Task: estimate the r2SCAN result for NaNi<sub>4</sub>S<sub>2</sub> [Cmmm].
Answer: modulus of the sulfur nuclear quadrupole coupling e²Qq/h 1.77 MHz and highest S NQR frequency 0.886 MHz

Q: What does r2SCAN give for Ca<sub>5</sub>Au<sub>2</sub>Bi [I4/mcm] (remark: metallic, and in good metals electrons carry most of the heat)?
A: The bulk modulus divided by modulus of rigidity is 2.04, the longitudinal sound velocity is 3.29 km s⁻¹, the transverse sound velocity is 1.79 km s⁻¹, the Debye velocity is 2.00 km s⁻¹, the characteristic Debye temperature Θ is 192 K and the minimum lattice thermal conductivity is 0.40 W/m-K.

Task: estimate the r2SCAN result for CaZrAs<sub>2</sub> [R-3m].
Answer: Fermi-level DOS projected onto Ca 3d orbitals (per eV per Ca atom) 0.072, Fermi-level DOS projected onto Zr 4d orbitals (per eV per Zr atom) 0.19, Fermi-level DOS projected onto As 4s orbitals (per eV per As atom) 0.001 and Fermi-level DOS projected onto As 4p orbitals (per eV per As atom) 0.097

Task: estimate the r2SCAN result for Ca<sub>3</sub>Pd<sub>9</sub>AuB<sub>2</sub> [P-3m1].
Answer: real part ε<sub>1</sub> of the complex permittivity for 633 nm light -3.8 and imaginary relative permittivity (2nk) at 633 nm 23